DFT results

Ti₃Co₂Cu₃ (space group P-62m); r2SCAN+rVV10; DOS near E_F (about ±0.2 eV): 0.561 states/eV per atom
rock salt titanium(III) nitride (space group Fm-3m), biaxial ε_∥ = -1.2%, (111) plane; r2SCAN; DOS near E_F (about ±0.2 eV): 0.399 states/eV per atom; mean Fermi speed: 7.352 10⁵ m/s; direction-averaged Drude plasma frequency: 7.974 eV; Drude ħω_p (ab-plane component): 8.028 eV; Drude plasma frequency for light polarized along c: 7.864 eV; directionally averaged resistivity–mean free path product: 5.941 10⁻¹⁶ Ω m² [experimental value: unstrained TiN (Fm-3m): plasma energy = 7 eV]
ZrTiCu (space group P4/mmm); HSE06; enthalpy of formation: -0.08 eV atom⁻¹
Ge₂SSe₃ (space group Pm), fixed Hf₂SSe₃ cell; HSE06+D3(BJ); calculated energy band gap: 0.73 eV